DFT results

Task: estimate the r2SCAN result for orthorhombic PdAu<sub>2</sub> (space group Immm).
Answer: crystal density 16.69 g/cc, E<sub>compound</sub> − E<sub>competing</sub> phases 2 meV/atom, cohesive energy E<sub>c</sub> 3.75 eV atom⁻¹ and DOS at the Fermi level 0.30 per eV per atom

Task: estimate the r2SCAN result for SmMnAlGe (space group Cmcm).
Answer: shear modulus of elasticity 56 GPa and E 136 GPa

Q: What does r2SCAN+rVV10 give for rhombohedral TaCO<sub>4</sub> (space group R-3m)?
A: The computed energy band gap is 3.6 eV.

Q: What does r2SCAN give for BiPO4 (space group C2/c)?
A: The ΔH<sub>f</sub> is -2.0 eV atom⁻¹.
In the lab, BiPO4 (monoclinic, P21/c) shows a formation enthalpy of -1173 kJ/mol.

Q: What does r2SCAN+U give for monoclinic CuCdO<sub>2</sub> (space group P2/c)?
A: The ΔH<sub>f</sub> is -1.1 eV atom⁻¹.

Task: estimate the r2SCAN result for monoclinic Sc<sub>2</sub>NiCu (space group P2<sub>1</sub>/m).
Answer: volume 17 Å^3/atom

Q: What does r2SCAN give for tetragonal HoMn<sub>12</sub> (space group I-4m2)?
A: The bulk elastic modulus is 67 GPa.

Task: estimate the r2SCAN+rVV10 result for monoclinic RuPd<sub>3</sub>P<sub>5</sub> (space group P2<sub>1</sub>/c).
Answer: volume 16 Å^3/atom

Q: What does r2SCAN give for tetragonal CdBeO<sub>2</sub> (space group I-42d)?
A: The ΔH<sub>f</sub> is -2.0 eV atom⁻¹.

Task: estimate the r2SCAN+rVV10 result for orthorhombic V<sub>3</sub>Sb<sub>4</sub> (space group Fmmm).
Answer: volume 23 Å^3/atom

Task: estimate the r2SCAN result for orthorhombic MgInO<sub>2</sub> (space group Immm).
Answer: net spin moment 0.0 μB/atom

Q: What does r2SCAN give for defect chalcopyrite ZnAl<sub>2</sub>Se<sub>4</sub>?
A: The crystal density is 4.27 g/cc, the E<sub>compound</sub> − E<sub>competing</sub> phases is -30 meV/atom and the cohesive energy E<sub>c</sub> is 3.67 eV atom⁻¹.
In experiments on it, the density is 4.37 g/cm³ (chalcopyrite type).

Q: What does r2SCAN+U give for erbium nickel scandium oxide (ErNi2ScO5) (space group No. 36) (remark: 4f moments left out)?
A: The net spin moment is 0.0 μB/atom.

Task: estimate the r2SCAN+U result for V3O4 (space group C2/c).
Answer: maximum local magnetic moment 2.06 Bohr magnetons, saturation magnetisation μ_0M_s 0.00 T and lowest energy among non-FM spin configurations, referenced to FM -157 meV per magnetic atom

Q: What does r2SCAN give for tetragonal CaGa<sub>2</sub>GeN<sub>4</sub> (space group I-42m) (spin polarisation off)?
A: The computed minimum direct energy gap is 2.11 eV.

Q: What does r2SCAN+U give for orthorhombic Gd<sub>2</sub>Ni<sub>2</sub>O<sub>5</sub> (space group Pnnm)?
A: The crystal density is 7.82 g/cc and the E<sub>compound</sub> − E<sub>competing</sub> phases is 133 meV/atom.